First-principles data

## monolayer SnSe on TiTe2
r²SCAN+rVV10 results
work of separation without relaxation: 0.346 J m-2
interfacial spacing: 3.367 angstrom
WF of the contact: 5.026 eV
shift of the vacuum level caused by the 2D overlayer: -0.318 eV